DFT results

At the LDA level, In impurity in Ag at 500 °C and +0.6 GPa (remark: positive pressure is hydrostatic tension) shows a binding energy of the vacancy–solute complex of 0.119 eV, a barrier for the solute jump into a neighboring vacancy of 0.512 eV, a jump attempt frequency of 2.07 THz and a log₁₀ solute diffusivity (cm²/s) of -13.57.